At the r²SCAN level, a (010)-oriented Ti2Zr6Pb16Ba9O25Se2S14 surface (Fmm2) shows an ionization energy of 4.17 eV.
At the r²SCAN level, the (0001) surface plane of TlInS2 (thallium indium sulfide) (R-3m) shows an ionization energy of 4.49 eV.